DFT results

Formula; Space group; System; Theory; Result
Mo2Rb3Cl9(10-10); P63/mmc, no. 194; -; the study of adsorption in HSE06 (starting from r²SCAN's structures); adsorption energy of CO by HSE06 -0.11 eV
AgGa3N20O56; P1, no. 1; -; r²SCAN+rVV10; bulk modulus 16 GPa
Pd5S2; C2/c, no. 15; -; DFT (r2SCAN); "shear modulus 26 GPa; Young's modulus 74 GPa"
ordered Mg0.5Zn0.5O; P3m1, no. 156; gap: HSE06, wavelength: 589, thickness: 500; an independent-particle absorption spectrum (r²SCAN, shifted to HSE06's gap); "computed height of the onset of absorption above the band gap 0.02 eV; refractive index at 589 nm 1.81; birefringence at 589 nm 0.002"